beta-Li3N [P63/mmc] by DFT (PBE) → magnetic moment 0.00 μB per atom